Calculated properties

[harmonic transition-state theory on optB88-vdW//rev-vdW-DF2] SiBrI* → SiI* + Br* elementary reaction on Si-terminated ZrSi₂ ((021) facet, axes c < a < b) (remark: the same calculation in rev-vdW-DF2 missed its lab check on barriers): base-10 logarithm of the forward reaction rate constant in s⁻¹ at 200 °C = 10.7, base-10 logarithm of the forward reaction rate constant in s⁻¹ at 300 °C = 11.0, base-10 logarithm of the forward reaction rate constant in s⁻¹ at 400 °C = 11.2, base-10 logarithm of the per-site reverse rate constant in s⁻¹ at 300 °C and unit coverages = 3.4
[LAK on r2SCAN geometries] In-Zn-O in the amorphous phase (In:Zn at. ratio 1:1), Zn atom (with a share of the trapped electrons; neighbours O at 1.97, 1.97 and 2.03 Å; nearest metal Zn at 2.77 Å; 1.75 Å from the defect) at an O vacancy with one H 2.3 Å away (charge -1; as H on metal; the missing O was bonded to 1 In and 3 Zn; the metals nearest to the vacant site are In at 1.5 Å, Zn at 1.7 Å, Zn at 1.9 Å, Zn at 2.4 Å and Zn at 3.4 Å) (remark: such values missed their lab check; a learned potential made the glass; it may ionize in a larger cell; metals trap two of the electrons, and in HSE06 such forms are almost never as stable as charge +1): QCC C_Q for Zn-67 = -14.3 MHz, asymmetry parameter η of the electric field gradient tensor = 0.40
[HSE06 hybrid DFT] zincblende Si₀.₅Ge₀.₅, manganese at an interstitial site, an ordered alloy, charge +1, spin 2, about C3v symmetry, nucleus: Ge with 4 Si at 2.39 to 2.47 Å and 1 Mn at 2.83 Å, 2.83 Å from the atom with the most spin, mean of 3 alike (remark: the isotropic part lacks core polarization): principal HFCC A(⁷³Ge), smallest in magnitude = -1.33 MHz, ⁷³Ge principal hyperfine coupling constant of intermediate magnitude = -1.97 MHz, principal component of A(⁷³Ge) with the largest absolute value = -2.15 MHz
[optB88-vdW on rev-vdW-DF2 geometries] bare Ti(0001) surface, ordered monolayer of the phosphonic acid C4H11O3P (R-PO(OH)2 → RPO3H* + ½ H2, R = butyl) (remark: this kind of calculation missed its lab check; r2SCAN+rVV10's magnetism here may be an artefact; at one density or more, without spin, though the layer may be magnetic; at one density or more, a packing that reacted further is lower, so the layer may not last): most favourable monolayer density in terms of energy per molecule (of 3.37, 3.85 and 4.49) = 3.37 molecules/nm²